Task: estimate the PBE0@PBE result for the (112̄0) Al₂InP₃ surface (P3m1) (8.0 Å slab).
Answer: conduction band minimum below the vacuum level 3.56 eV

Task: estimate the r²SCAN result for the (110) PbSnTe₂ surface (P4/mmm) (12.7 Å slab).
Answer: conduction band minimum below the vacuum level 3.48 eV

Task: estimate the HSE result for neutral Va_Se in a sheet of SeTeW (cell size N_atoms = 36).
Answer: conduction band minimum below the vacuum level 3.58 eV

Q: What does DFT-LDA give for the (010) cotunnite strontium difluoride surface (3.8 Å slab)?
A: The conduction band minimum below the vacuum level is 1.89 eV.

Task: estimate the r²SCAN+rVV10 result for the (100) ordered Ga₀.₄Al₀.₆Sb surface (C2) (9.7 Å slab).
Answer: conduction band minimum below the vacuum level 4.15 eV

Q: What does GGA-PBE give for the (110) ordered Ge₀.₅Si₀.₅O₂ surface (I4₁md) (8.6 Å slab)?
A: The conduction band minimum below the vacuum level is 5.34 eV.

Q: What does revTPSS give for the (112̄0) Pb₂Se₃Sn surface (P3̄m1) (8.6 Å slab)?
A: The conduction band minimum below the vacuum level is 3.48 eV.

Q: What does DFT-LDA give for a slab model of the (110) surface of caesium chloride (CsCl) (roughly 14 Å in thickness, outermost Cl sites occupied by Br)?
A: The conduction band minimum below the vacuum level is 0.78 eV.